DFT results

crystal; space group; theory; result
Ga₃CrSc₂; #194; r²SCAN; net magnetic moment μ 0.52 μB per atom
CoCaK₂F₆; #123; r2SCAN+U; V/N 15.2 Å³/atom
Mn₂CdTe₄; #227; r²SCAN; V/N 29.4 Å³/atom
Rh₂GdSi₂; #139; r2SCAN+rVV10; "crystallographic density D_x 8.54 g cm⁻³; energy relative to the most stable decomposition products -102 meV atom⁻¹; cohesive energy of the solid 6.29 eV atom⁻¹; electronic DOS g(E_F) 0.24 per eV per atom"